Simulation summary

Ru2CrLi in Fm-3m, (110)-oriented surface, film 8.2 angstroms in thickness / DFT (PBE) (remark: doubtful) / average nearest-neighbor distance ⟨d_NN⟩: 2.483 Å / height difference between the highest and lowest nuclei in the film: 8.471 Å / shortest interatomic distance: 2.364 Å